PBEsol on r2SCAN+rVV10 geometries run on vacuum-separated ZrO2 (110) slab containing 8 cation planes and constructed from the cubic structure (space group Fm-3m), 3 H2O adsorbed on each surface per 36 Å² cell (remark: not checked against measurements; the film left that phase as it relaxed, and what it became depends on the search; some molecules are loosely bound and turn easily; sensitive to the arrangement of H) finished: magnitude of the difference between its faces' vacuum levels = 0.00 eV
r2SCAN on r2SCAN+rVV10 geometries run on free-standing (100) slab of polar orthorhombic (Pca21) HfO2 with 6 cation layers, polar axis ∥ c, 2 O removed and 2 NH put in instead at each surface of a 25 Å² cell (remark: not checked against measurements; sensitive to the arrangement of H) finished: magnitude of the difference between its faces' vacuum levels = 0.00 eV
HSE06 on r2SCAN+rVV10 geometries run on freestanding Hf0.5Zr0.5O2 membrane with (010) faces and 6 cation layers, derived from the centrosymmetric Pbcn polymorph, indexed using lattice parameters 4.9, 5.7 and 5.2 Å, alternating planes of hafnium and zirconium, uptake of 2 H2O per 26 Å² cell on each face (remark: not checked against measurements; it may have no barrier to the lower form; sensitive to the arrangement of H; only metastable) finished: magnitude of the difference between its faces' vacuum levels = 0.58 eV, change in ionisation energy from the bare film (from the bulk band edge, mean of both faces) = -1.27 eV